[r2SCAN+rVV10] 2×1 reconstruction of the Si0.5Ge0.5 (100) surface terminated with one chlorine per dimerized atom, GeH4 adsorbed, surface cell area 1.22 nm² (remark: one random arrangement of the alloy): shortest adsorbate–surface Ge–Cl distance (Ge of the adsorbate, Cl of the surface) = 3.67 Å